| Compound | Case | Theory | Remark | Result |
|---|---|---|---|---|
| substitutional C on an O site with added H near the amorphous Al2O3/amorphous InGaZn4O7 interface | 1.9 Å into the amorphous InGaZn4O7 from interface 1 | DFT-HSE06 | one site in one model; includes a wider rearrangement of the stack; the passivant doesn't stay bonded at the defect; not checked against measurements | dissociation energy for release of a free H atom, defect charge q = +4 in both initial and final states 1.31 eV; dissociation energy for release of a free H atom, defect charge q = 0 in both initial and final states 3.76 eV |
| dangling bond on a Ge atom bonded to three O, with H added, near the interface of GeO2 on Ge(001) | 3.6 Å into the amorphous GeO2 from interface 2 | HISS | one site in one model; a nearby site is lower; a lower state of another sort isn't counted; a lower structure may be missing; not checked against measurements | dissociation energy for release of a free H atom, defect charge q = 0 in both initial and final states 3.69 eV; energy gained on binding a free hydrogen atom when the Fermi level lies at germanium mid-gap 3.69 eV |
| V_As–H complex near the interface of Al2O3 with As-terminated GaAs(001) | 0.7 Å into the GaAs from interface 1, the upper As-terminated (001) face of GaAs against Al2O3 | HISS | one site in one model; includes a wider rearrangement of the stack; the defect moves or rebonds away from this site; its depth differs with its charge; not checked against measurements | dissociation energy for release of a free H atom, defect charge q = -1 in both initial and final states 2.88 eV; binding energy with respect to free atomic hydrogen for a mid-gap Fermi level in GaAs (positive means favourable) 3.08 eV; energy released on binding a free H atom with the Fermi level at the bottom of the GaAs conduction band 2.88 eV |
| Si vacancy with added H near the interface of nitrided SiO2 on 4H-SiC(11-20) | 2.2 Å into the 4H-SiC from interface 1 | HISS | one site in one model; a nearby site is lower; a lower state of another sort isn't counted; not checked against measurements | dissociation energy for release of a free H atom, defect charge q = -3 in both initial and final states 4.56 eV; H removal energy referenced to the free atom at EF = Ev + Eg of 4H-SiC (positive if bound) 4.56 eV |
| N_O+H near the a-SiO2/a-InGaZnO4 interface (model 2) | 6.4 Å into the amorphous InGaZnO4 from interface 1 | DFT-r2SCAN | one site in one model; includes a wider rearrangement of the stack; an unsure charge correction; the defect moves or rebonds away from this site; its depth differs with its charge; not checked against measurements | dissociation energy for release of a free H atom, defect charge q = +4 in both initial and final states 2.86 eV |
| O-deficient site (V_O) with added H close to the a-HfO2/a-Al2O3 interface | 5.0 Å into the amorphous Al2O3 from interface 1 | DFT-r2SCAN | one site in one model; includes a wider rearrangement of the stack; an unsure charge correction; not checked against measurements | dissociation energy for release of a free H atom, defect charge q = +1 in both initial and final states 3.56 eV |
| Si on Ga's site with added H near the interface of Si3N4 on the polar faces of GaN | 5.9 Å into the GaN from interface 1, the Ga face, (0001), of GaN against Si3N4 | DFT-r2SCAN | one site in one model; not checked against measurements | energy released on binding a free H atom with the Fermi level at the bottom of the GaN conduction band 0.95 eV |
| C on O's site with added H near the interface of amorphous Al2O3 on β-Ga2O3(-201) | 0.8 Å into the β-Ga2O3 from interface 1 | DFT-HSE06 | one site in one model; includes a wider rearrangement of the stack; the passivant doesn't stay bonded at the defect; an unsure charge correction; not checked against measurements | dissociation energy for release of a free H atom, defect charge q = +5 in both initial and final states 3.51 eV |
| an O vacancy with added H near the interface of Hf0.5Zr0.5O2/SiO2 on Si(001) | 0.1 Å into the amorphous Hf0.5Zr0.5O2 from interface 2, the first interface of SiO2 with Hf0.5Zr0.5O2 | DFT-r2SCAN | one site in one model; the defect moves or rebonds away from this site; includes a wider rearrangement of the stack; a lower structure may be missing; the passivant doesn't stay bonded at the defect; its depth differs with its charge; not checked against measurements | energy gained on binding a free hydrogen atom when the Fermi level lies at the valence band maximum of silicon 2.02 eV |
| Si dangling bond (backed by three O) with added H near the interface of SiO2 on Si0.5Ge0.5(001) strained to Si | 3.2 Å into the amorphous SiO2 from interface 2 | HISS | one site in one model; a lower structure may be missing; the same calculation in HSE06 missed its lab check | dissociation energy for release of a free H atom, defect charge q = 0 in both initial and final states 4.31 eV; E_bind(H) (relative to the isolated atom, εF at the VBM of Si0.5Ge0.5, positive if exothermic) 4.31 eV; binding energy with respect to free atomic hydrogen for a mid-gap Fermi level in Si0.5Ge0.5 (positive means favourable) 4.31 eV; energy released on binding a free H atom with the Fermi level at the bottom of the Si0.5Ge0.5 conduction band 4.31 eV |
| H added to a regular As-As bond near the interface of Al2O3 on the As-terminated (001) face of In0.5Ga0.5As | 1.2 Å into the In0.5Ga0.5As from interface 2, the lower As-terminated (001) face of In0.5Ga0.5As against Al2O3 | HISS | one site in one model; includes a wider rearrangement of the stack; the passivant doesn't stay bonded at the defect; not checked against measurements | dissociation energy for release of a free H atom, defect charge q = +1 in both initial and final states 3.26 eV |
| Si dangling bond (backed by two Si and one O) with added H near the interface of Al-doped HfO2/SiO2 on Si(001) | 0.5 Å into the Si from interface 4, the lower (001) face of Si against SiO2 | DFT-r2SCAN | one site in one model; a lower structure may be missing; the same calculation in HSE06 missed its lab check | dissociation energy for release of a free H atom, defect charge q = 0 in both initial and final states 3.66 eV; energy gained on binding a free hydrogen atom when the Fermi level lies at the valence band maximum of silicon 3.66 eV; energy gained on binding a free hydrogen atom when the Fermi level lies at silicon mid-gap 3.66 eV; energy required to remove H as a free atom with EF at the bottom of the Si conduction band 3.66 eV |